Crystal, Symmetry, Case, Functional, Formation energy [eV]
Ge1 Ni3 Pd3 Si5, No. 99, "neutral palladium vacancy (next to 1 Ge and 5 Si), 48-atom cell, from the pure elements", GGA-PBEsol, 1.81